Within r2SCAN, a substitutional gold impurity at the germanium site (Au(Ge)) in Sr2GeAsSb (space group P-1) (1 in 6) is found to have an average DOS within approximately ±0.4 eV of the Fermi level of 0.184 states/eV per atom.
Within MACE-MPA-0+D3(BJ) (machine-learned potential), a substitutional rhodium impurity at the tellurium site (Rh(Te)) in InSiTe3 (space group P-31m) (1 in 18) is found to have a ΔE_sub of 1.48 eV.
Within r2SCAN, a neutral carbon monovacancy (v(C)) (site 2 of 6) in Hf2Ta3VC6 (space group P3m1) (48-atom cell, from the pure elements) is found to have an E_form of 1.43 eV.
SbAsSSe2 (space group Cm) was studied in r²SCAN+D4, where its conduction-band effective mass equals 0.20 m_e.
Within LDA, a neutral sulfur monovacancy (V(S)) (site 4 of 4) in Sc5S7 (space group C2/m) (36-atom cell) is found to have an average DOS within approximately ±0.4 eV of the Fermi level of 0.345 states/eV per atom.
ε-FeSi was studied in PBEsol+DMFT, where its long-time d-shell moment in the paramagnet (maximum over sites) equals 0.268 Bohr magnetons and its maximum short-time (τ = 0) d-shell moment equals 1.600 Bohr magnetons.
A neutral germanium monovacancy (V(Ge)) (next to 4 Sn) in Sn2GeSi (space group Cm) (24-atom cell, from the pure elements) was studied in HSE06 (remark: doubtful: it includes the strain energy of another functional's geometry), where its E_form equals 2.07 eV.
A substitutional silver impurity at the copper site (Ag(Cu)) (4-fold site) in Y2Cu3GaGe4 (space group C222) (1 in 9) was studied in PBEsol, where its average DOS within approximately ±0.4 eV of the Fermi level equals 0.236 states/eV per atom.
Within MS1, Cl substituting for O in La2BiO2 (space group I4/mmm) (1 in 10) (remark: doubtful: the average over energy may be far from the value at the Fermi level itself, and can even change the other way) is found to have an average DOS within approximately ±0.4 eV of the Fermi level of 0.149 states/eV per atom.
The (100) surface of TaNb2C3 (space group P4/nmm) (9.4 Å film) was studied in r²SCAN+SOC, where its surface formation energy equals 3.22 J m⁻².
Within LDA, CdZn5O6 (space group Cm) is found to have an orientationally averaged effective hole mass (harmonic average) of 0.263 m_e.
A substitutional indium impurity at the germanium site (In(Ge)) in L12 Ni3Ge (1 in 8) was studied in LDA (remark: doubtful: it includes the strain energy of another functional's geometry), where its ΔE_sub equals 1.04 eV.
Within r2SCAN, a neutral Fe vacancy (site 2 of 3) in Fe3Co (space group I4/mmm) (32-atom cell) is found to have an average DOS within approximately ±0.4 eV of the Fermi level of 0.486 states/eV per atom, an electron spin polarization in an energy window around EF of -47.69 %, a net spin magnetic moment per cell of 76.19 Bohr magnetons and a largest on-site spin moment of 2.929 Bohr magnetons.
Within r2SCAN, Tl substituting for Al in Sr2Pd4Zn3Al (space group P-4m2) (1 in 4) is found to have a ΔE_sub of 0.81 eV.
Within r2SCAN, the (110) surface of TiTaMoIr (space group F-43m) (6.6 Å film) is found to have a WF of 4.62 eV.
Ba2AlSiP (space group P2_1/m) was studied in HSE12, where its theoretical lowest direct band-gap energy E_dir equals 1.007 eV.
As measured, bulk CuSe2Cl (P21/c) has an optical gap of 1.6 eV (single crystal, 298 K, spectral reflectance). Within LDA, a 2D sheet of CuSe2Cl (space group P2_1/c) (3 layers) is found to have a theoretical E_gap of 0.61 eV.
an Ag2PbBr4(110) slab (space group C2/m) (4.2 Å film) was studied in HSE03, where its ionization potential (IP) equals 6.85 eV.
Within r2SCAN, a substitutional carbon impurity at the nitrogen site (C(N)) in Ti6N (space group P-31m) (1 in 4) is found to have an a-axis length of 5.122 Å, a c-axis length of 4.772 Å, a ⟨dNN⟩ (dopant site, 6-fold coordination) of 2.100 Å and a relative change in volume per atom of 0.689 %.
a Zr2NiSi2(010) slab (space group C2/m) (7.7 Å film) was studied in LDA, where its WF equals 4.34 eV.
Within PBEsol, V4Ru8Ga3Si (space group Pmmm) is found to have a ΔHf of -0.44 eV atom⁻¹.
Hf2Pt12AlGa (space group I4/mmm) was studied in rev-vdW-DF2 (remark: doubtful: it includes the strain energy of another functional's geometry), where its ΔHf equals -0.85 eV atom⁻¹.
Experimentally, KF (Fm-3m) has an ionisation energy of 10.44 eV (photoelectric threshold). The (110) surface of KF (space group Pm-3m) (11.2 Å film) was studied in LAK, where its ionization potential (IP) equals 5.87 eV.
Mg2Zn3SSe4 (space group Imm2) was studied in GAM, where its orientationally averaged effective hole mass (harmonic average) equals 0.463 m_e.